Simulation summary

At the r2SCAN meta-GGA level, tetragonal BeB2O4 in I-4 shows a mass density of 3.25 g cm⁻³, a signed distance to the hull of all other phases (positive above) of 62 meV atom⁻¹ and a crystal binding energy relative to isolated atoms of 6.58 eV/atom.
According to r2SCAN meta-GGA, hexagonal Pt3B2S6 in P6/m has a rigidity modulus of 13 GPa and an elastic modulus of 34 GPa.